With r2SCAN, we obtain for tetragonal CsO2 (001) (10.7 Å slab) a work function of 4.37 eV.

With r2SCAN, we obtain for Bi3 Mn1 P1 Ru1 (Pm) (remark: not the ground state) a net magnetic moment of 0.66 μB/atom.

With HSE06, we obtain for Cr1 La1 S3 (010) (Pnma) (3.8 Å slab) a net magnetic moment of 0.60 μB/atom.

With WC, we obtain for the (001) surface of Ba2P (Fd-3m) (6.6 Å film) (remark: doubtful: it includes the strain energy of another functional's geometry) a surface energy of 0.45 J/m2.

With optB88-vdW, we obtain for a nanosheet of H2 Li1 N1 (C2/c) (3 layers thick) a mean electron effective mass of 0.55 m_e.

Calculations on wolframite-type MgMoO4 (010) (17.1 Å slab) with PBEsol yield an electron affinity of 4.16 eV.

Calculations on a sheet of Ti2TeSe6 (C2/m) (1 layer) with LDA yield an ionization energy of 5.67 eV.

Calculations on a neutral Rh vacancy in Ta2Nb5Rh (I4/mmm) (32-atom cell) with PBEsol yield a density of states within about 0.4 eV of the Fermi level of 0.924 states/eV per atom.